| formula | symmetry | theory | Nb–C nearest-neighbor distance [Å] | Nb–Si nearest-neighbor distance [Å] | Nb–Ga nearest-neighbor distance [Å] |
|---|---|---|---|---|---|
| hexagonal C2GaNb4Si | No. 187 | DFT-r2SCAN | 2.19 | 2.65 | 2.81 |